{"compound": "rhombohedral YOF", "space_group": "R-3m", "system": "H on O's site", "method": "hybrid DFT (HSE06)", "remark": "this charge state isn't settled", "distance from the H atom to its nearest neighbour, Y (charge -2) [Å]": 2.22, "displacement of the H atom from the lattice site (charge -2) [Å]": 1.80, "distance from the H atom to its nearest neighbour, Y (charge -3) [Å]": 2.21, "displacement of the H atom from the lattice site (charge -3) [Å]": 1.79}